First-principles data

PBEsol run on BeCdHgZnS4 [Pm] finished: formation energy per atom = -0.6 eV/atom
r²SCAN+SOC run on Zr2Au3 [P4/nmm] finished: formation energy per atom = -0.7 eV/atom
r²SCAN+D3(BJ) run on TiVGe [Ima2] finished: formation energy per atom = -0.4 eV/atom
r²SCAN run on Y3Au3Ag3Al2Ga [Imm2] finished: formation energy per atom = -0.6 eV/atom